Computed values

Task: estimate the DFT (PBE) result for Zn substituting for Ga in gallium(III) antimonide [R3m] (-1.5% biaxial strain in the (111) plane, 1/16 doping) (remark: doubtful).
Answer: substitution energy E_sub 0.22 eV

Task: estimate the DFT (LDA) result for Pb substituting for In in InSc3O6 [R3] (1 in 4).
Answer: total magnetic moment per cell 1 μB and max. atomic spin moment ms 0.379 μB